First-principles data

## spinel HgAl2S4, hydrogen interstitial defect
HSE results
acceptor transition level of the defect above the valence band maximum (HSE06): 2.37 eV